Simulation summary

Calculations on Mg₃CdO₄ [Pm3̄m, #221] with HSE06@PBE yield a computed direct gap E_g,dir of 4.768 eV.
With PBEsol, we obtain for AgCrSeTe [R3m, #160] ((0001) biaxial strain, ε = +1.5%) a magnetization M of 0.75 μB per atom.
Calculations on PbGeCSi [P3m1, #156] (pressure: 3 GPa) with SCAN yield a density of states N(E) averaged over approximately E_F ± 0.4 eV of 0.191 states/eV per atom.
Calculations on ZrRuSi [P6̄2m, #189] with AM05 (remark: doubtful: it includes the strain energy of another functional's geometry) yield a formation enthalpy of -1.01 eV atom⁻¹.